Simulation summary

zinc-blende SiGe (space group F-43m), (110) surface, 7.8 Å film, hydrogen-capped by DFT (PBE) -> electron affinity 3.35 eV
Na3Li3Sb2(11-20) (space group P3m1), film 7.6 angstroms in thickness by PBE+D3 -> electron affinity 2.68 eV